Computed values

r2SCAN+rVV10//rev-vdW-DF2 predicts that the loss of one O atom from adsorbed CF2O to the Ru(0001) surface, leaving CF2* and O* (remark: the same calculation in rev-vdW-DF2 missed its lab check) has an activation energy from the adsorbed reactant of 0.80 eV and a transition-state level on the energy profile, with the gas-phase reactant as zero of -0.32 eV.
DFT-LDA gives a 4-layer stack of H-MoTe2 in AbA BcB CaC AbA stacking (notation starts at the bottom, capitals mark anions, subject to a perpendicular field D/ε0, positive when directed upward, structure kept fixed) (remark: not checked against measurements) an out-of-plane electronic sheet polarizability divided by ε_0 (slope of the potential step as a function of field) of 25.34 Å.
ωB97M-V//ωB97X-D3(BJ) predicts that the removal of one fluorine atom from an isolated RuF(OH) molecule to leave Ru(OH) (remark: not checked against measurements) has a bond strength (BDE, 0 K) of 5.03 eV.
r2SCAN meta-GGA gives an O atom (bonded to 2 In and 1 Ga; 2.76 Å from the defect) at an O vacancy holding two H (charge 0; as two H on metals; the missing O was bonded to 3 In and 1 Ga; nearest metals Ga at 1.8 Å, In at 2.3 Å, In at 2.7 Å, In at 2.7 Å and In at 3.4 Å) in a-In–Ga–Zn–O with cation ratio In:Ga:Zn = 3:1:1 (remark: not checked against measurements; a learned potential made the glass; with the core hole its sign may differ) an initial-state O 1s core-level shift (CLS) from the mean O binding energy in the defect-free film of -0.35 eV and an initial-state O 1s core-level shift (CLS) from the same atom's binding energy in the pristine structure of -0.27 eV.
ωB97M-V//ωB97X-D3(BJ) predicts that gaseous PhCN (name: benzonitrile) has a C 2p weight in the excess-electron MO of the relaxed anion of 84 %, a N 2p weight in the excess-electron MO of the relaxed anion of 13 % and a r_rms (added-electron orbital, anion at its optimized geometry) of 2.4 Å.
HSE06 (partly with r2SCAN force constants) + T-matrix predicts that a B interstitial defect (B_{i}) in diamond (C) (charge state -1) (remark: not checked against measurements; from a small supercell, whose images affect the defect strongly) has a resonance frequency for phonon scattering of 12 THz.
PBEsol on rescaled r2SCAN geometries predicts that an isolated 0.87 nm thick (111) slab of orthorhombic TiSi2 (Fddd, No. 70) ([10-1] transport at 300 K, thickness of 14 atomic layers, both outermost layers Si, each 0.28 Å from the subsurface Si layer as cut, lattice parameters ordered a < b < c) (remark: not checked against measurements; partly reconstructed from the ideal cut) has a Sharvin conductance per width GSh/W at a Fermi-level offset of -0.2 eV of 5.02 G₀/nm, a Sharvin conductance per width GSh/W at a Fermi-level offset of -0.1 eV of 4.46 G₀/nm, a Sharvin conductance per width GSh/W at a Fermi-level offset of +0.1 eV of 4.31 G₀/nm and a Sharvin conductance per width GSh/W at a Fermi-level offset of +0.2 eV of 4.07 G₀/nm.
ωB97M-V//ωB97X-D3(BJ) gives gaseous 2-C4F8 (name: (E)-octafluoro-2-butene) (remark: the ion is twisted about the double bond) a C 2p weight in the excess-electron MO of the relaxed anion of 69 %, a F 2p weight in the excess-electron MO of the relaxed anion of 20 %, a C 2s weight in the excess-electron MO of the relaxed anion of 5 % and a r_rms (added-electron orbital, anion at its optimized geometry) of 1.6 Å.
DD-r2SCAN gives W on Ga's site in InGaZnO4 (P2/m) (with its cations ordered, net spin 0 μB at charge +3 and 1 μB at charge +2) (remark: such values missed their lab check) a vertical emission energy for radiative electron capture at charge state +3 of 0.27 eV, a vertical absorption energy for exciting an electron from the defect at charge +2 to the conduction band of 2.55 eV, an Eem^vert (h⁺ capture, initial q = +2) of 1.54 eV and an optical ionization energy (vertical) for hole detrapping from charge +3 of 3.82 eV.
r2SCAN meta-GGA predicts that a Ga dangling bond with two As and one O back-bond near the Al2O3/Ga-terminated GaAs(001) interface (0.5 Å into the GaAs from interface 2, the lower cation-terminated (001) face of GaAs against Al2O3, total charge +1, reaction: Ga-H → bare Ga + H in a nearby bond) (remark: one path at one site in one model; not checked against measurements) has an activation energy of the reverse reaction of 0.12 eV.
PBE0-D3(BJ) on r2SCAN+rVV10 geometries predicts that one CO2 molecule in amorphous silicon oxycarbide with 9% C and no H (modelled as Si42C10O64) (at one cell's bottleneck, in a ring of 7 Si and 7 O atoms, centred 2.27 Å from the nearest atom of the undisturbed glass, closest contact C to O 2.43 Å) (remark: not checked against measurements; the glass is a bond-switching model; for the intact gas, which may also react with the glass) has an activation energy for permeation, from the gas phase to the top of the easiest path through the glass of 0.79 eV and a diffusion barrier (highest point on the lowest-barrier path through the glass, relative to the lowest-energy site) of 1.28 eV.
LAK on r2SCAN geometries gives gallium-doped 4H-SiC (P6_3mc) with [Ga_C] = 7.6×10²⁰ cm⁻³ (1.56% of that sublattice) (neutral dopant in a periodic supercell, hexagonal site with 4 Si neighbors, undoped r2SCAN lattice parameters, 3m site symmetry, without SOC) (remark: not checked against measurements; another form is close in energy, and other methods may prefer it; one dopant per cell can't show mixed charge states) a number of free charge carriers in the host bands per impurity atom of 0.00.
r2SCAN on r2SCAN+rVV10 geometries gives a free-standing (112) slab of tetragonal (P42/nmc) Hf0.5Zr0.5O2 with 8 cation layers (hkl relative to a 3.6 Å × 3.6 Å × 5.2 Å cell, alternating Hf and Zr cation planes, each surface covered with 3 H2O per 37 Å² cell) (remark: not checked against measurements) a ΔE_bulk of the parent phase relative to the m-phase (P21/c) of 114.1 meV per cation.
transition-state theory on r2SCAN+rVV10 predicts that AlCl3 adsorbed on a full inhibitor layer of butanethiol (bound by BuSH → C4H9S* + ½ H2; 6.1 per nm²) on clean (111) surface of copper (slab cell with a surface area of 1.48 nm²) (remark: not checked against measurements; with estimated vibrations) has a lg(k_des/s⁻¹), molecular desorption, T = 150 °C of 12.5.
rev-vdW-DF2 predicts that Al/Rh-terminated RhAl(110): AlH2(N(CH3)3)* -> AlH2* + N(CH3)3* (remark: this method missed its lab check) has an activation energy from the adsorbed reactant of 0.81 eV.
optB88-vdW on rev-vdW-DF2 geometries gives an ordered monolayer of the sulfonic acid C8H18O3S (R-SO3H → RSO3* + H*, R = octyl, H* on a surface anion) on adsorbate-free anatase TiO2(101) (areal density 3.45 nm⁻², 2-molecule supercell) (remark: not checked against measurements) a grafting energy per molecule from the vapour onto the ungrafted surface (favourable when negative) of -2.77 eV.
r2SCAN meta-GGA predicts that Ce-alloyed polar Pca2₁ HfO2 with Ce on 6.25% of cation sites (lattice-matched to the polar phase's (111) plane under -2% biaxial strain, own minimum-energy orientation, cation disorder from a single Hf30Ce2O64 SQS) (remark: not checked against measurements) has a shortest axis of the pseudocubic unit cell of 5.036 Å, an intermediate pseudocubic lattice constant of 5.056 Å and a largest pseudocubic lattice parameter of 5.217 Å.
scalar-relativistic MP2 gives an isolated pair of neutral He and Mg atoms (lowest electronic state found, relative to the separate atoms) (remark: not checked against measurements) a pair potential V(r) at r = 2 Å of 0.737 eV, a pair potential V(r) at r = 2.2 Å of 0.499 eV, a pair potential V(r) at r = 2.4 Å of 0.331 eV, a pair potential V(r) at r = 2.6 Å of 0.215 eV, a pair potential V(r) at r = 2.8 Å of 0.136 eV and a pair potential V(r) at r = 3 Å of 0.084 eV.
DFT (PBEsol) predicts that polar orthorhombic Hf0.5Zr0.5O2 (space group 29) with cation-site La at 6.25% and compensating O vacancies on 1.56% of the O sublattice ((001) film, +1% biaxial strain, Hf15Zr15La2O63 SQS cell, single domain, axis 1 = long axis, axis 3 ∥ P (fluorite reference)) (remark: not checked against measurements) has an effective piezoelectric coefficient d33,f of a clamped film along the film normal of -5.26 pm/V.
transition-state theory on rev-vdW-DF2//r2SCAN+rVV10 predicts that the reaction Ru(dmbd)(CO)3 → Ru(dmbd)(CO)2* + CO (Ru(dmbd)(CO)3 = tricarbonyl(2,3-dimethylbutadiene)ruthenium) on Si(100)-(2×1) with H-Si-Si-H surface dimers (one H per dimer atom) (surface cell area 1.18 nm², p = 10 Pa) (remark: not checked against measurements; with estimated vibrations) has an Ea for desorption of the gaseous product (Arrhenius, 250 °C) of 0.10 eV and a log10 of the first-order rate constant for desorption of the gaseous product in s⁻¹ at 250 °C of 11.3.
DFT (PBEsol) gives ML NbOCl2 (structure type: NbOI2) (at +2% strain along the metal-oxygen chain axis with the other axis held, relaxed from a polar start) (remark: not checked against measurements) a 2D stress along the metal-oxygen chain axis (positive if tensile) of 1.85 N/m and a 2D stress along the halogen-bridged axis (positive if tensile) of 0.12 N/m.
CCSD(T)//ωB97X-D3(BJ) predicts that the process CF3(g) + e⁻ → CF2(g) + F⁺(g) + 2e⁻ (remark: not checked against measurements) has a thermodynamic threshold energy at 0 K of 20.87 eV.
CCSD(T)//ωB97X-D3(BJ) predicts that the gas-phase ion-pair formation e⁻ + NbMe2 → NbMe⁺ + CH3⁻ + e⁻ (remark: not checked against measurements) has a thermodynamic threshold energy at 0 K of 9.47 eV.
B2GP-PLYP-D3(BJ)//ωB97X-D3(BJ) predicts that ion-pair production in the gas phase (e + MoO2FCl → MoOFCl⁺ + O⁻ + e) (remark: not checked against measurements) has a thermodynamic threshold energy at 0 K of 14.34 eV.
r2SCAN+rVV10 gives the reaction O-Hf(NEtMe)3* + NH3 → O-Hf(NH2)(NEtMe)2* + HNEtMe (co-reactant's ligand exchange; following O-H* + Hf(NEtMe)4 → O-Hf(NEtMe)3* + HNEtMe; the grafted Hf is bonded to one O and one OH of the surface) on hydroxylated α-cristobalite SiO2(101) with 4.9 single silanols per nm² (lateral cell area of 1.63 nm²) (remark: other bonds change too) a Bader net atomic charge on the reacting Hf atom, transition state of 2.59 e and a Bader net atomic charge on the reacting H atom, transition state of 0.47 e.
r2SCAN meta-GGA gives Ti at the coincidence interface of Cu(111) with Ti-terminated TiN(111) (one solute atom per 0.66 nm², matched at 4:3 surface cells, rotated by 30°, TiN strained by -2.4% and -2.4%) (remark: this method missed its lab check; an idealized interface, with no sites tried inside the TiN; the conductor would break within itself first) a Rice-Wang change in work of separation per solute atom, solute on the TiN fracture surface (negative if embrittling) of 0.69 eV and a solute effect on work of separation, ΔW_sep per unit area, solute on the TiN cleavage surface of 0.17 J/m2.
dielectric-dependent range-separated hybrid r2SCAN gives O on an outer site of N in free-standing monolayer MoSi2N4 (remark: depends on the cell's size; such values missed their lab check) a (0/−) thermodynamic transition level above the valence band edge of 2.92 eV, a (0/−) thermodynamic transition level below the conduction band edge of -0.07 eV and an ε(0/-1) vs. vacuum of -3.10 eV.
ωB97M-V//ωB97X-D3(BJ) gives the gas-phase dissociative ionization e⁻ + IrCp(CO)(PF3) → IrCp(PF3) + CO⁺ + 2 e⁻ (remark: not checked against measurements; a ground state's spin is unsure) a thermodynamic threshold energy at 0 K of 17.12 eV.
DFT (PBEsol) predicts that polar orthorhombic (Pca21) Hf0.5Zr0.5O2 with Gd on 6.25% of the cation sites and Ta on 6.25% of the cation sites (relaxed lattice parameters and positions (zero stress), one Hf14Zr14Gd2Ta2O64 SQS, no configurational averaging) (remark: not checked against measurements) has a one third of the trace of the optical dielectric tensor of 5.35.
HISS predicts that interstitially incorporated C close to where the SiO2 film meets the 4H-SiC(11-20) substrate (0.9 Å into the 4H-SiC from interface 1, bonded to 1 C + 2 Si at charge +2, bonded to 1 C + 3 Si at charge -2) (remark: one site in one model; one charge is only metastable; a lower state of another sort isn't counted; not converged with the cell's size; the same calculation in HSE06 missed its lab check) has a Fermi level above the 4H-SiC VBM at which charge states -1 and -2 have equal formation energy of 3.94 eV.
r2SCAN-D4/SMD//B3LYP-D4 predicts that the aqueous cleavage of the Ga-O bond of Ga(OH)2(H2O)-OSn(OH)3 (a cluster model of an oxide of In, Ga, Zn or Sn, such as IGZO or ITO) by OH⁻ (hydrolytic pathway, 1 M etchant, 3 added explicit waters) (remark: this method missed its lab check; the change with temperature is unreliable; the metal has fewer neighbors than in many solids, so may react far more easily than its film; the metal may hold too few waters; ωB97M-V's barriers on metals are below measured ones; forms with a further bridge, which can be much lower, were left out) has a base-10 logarithm of the per-bond Eyring rate in s⁻¹ at 80 °C and an etchant concentration of 1 mol L⁻¹ of 9.8.
PBEsol at r2SCAN's lattice gives a C interstitial defect (C_{i}) in baddeleyite-type HfO2 (C1-symmetric defect with net charge +4) (remark: the structure may be metastable in r2SCAN) an interatomic distance d_C–O from the defect C, averaged over 4 adjacent O atoms of 1.406 Å.